Simulation summary

Formula  Symmetry  Functional  Result
tetragonal yttrium silver selenide (YAgSe2)  P-421m  r²SCAN  electron Fröhlich coupling constant 0.985; polaronic binding energy of a conduction electron 27 meV; polaronic electron mass 0.47 m_0; hole polaron coupling constant (Froehlich alpha) 1.18; E_bind of the hole polaron 32 meV; h⁺ polaron eff. mass 0.70 m_0
rhombohedral LiSbS2  R-3  r²SCAN  electron Fröhlich coupling constant 1.85; polaronic binding energy of a conduction electron 64 meV; polaronic electron mass 1.3 m_0; hole polaron coupling constant (Froehlich alpha) 1.73; E_bind of the hole polaron 60 meV; h⁺ polaron eff. mass 1.2 m_0
tetragonal BaGe2P2  P42mc  r²SCAN  electron Fröhlich coupling constant 0.559; polaronic binding energy of a conduction electron 12 meV; polaronic electron mass 0.35 m_0; hole polaron coupling constant (Froehlich alpha) 0.577; E_bind of the hole polaron 13 meV; h⁺ polaron eff. mass 0.38 m_0
monoclinic sodium tantalum oxide (Na5TaO5)  C2/c  r²SCAN  electron Fröhlich coupling constant 2.46; polaronic binding energy of a conduction electron 154 meV; polaronic electron mass 0.87 m_0; hole polaron coupling constant (Froehlich alpha) 9.71; effective LO phonon energy ħω_LO 61 meV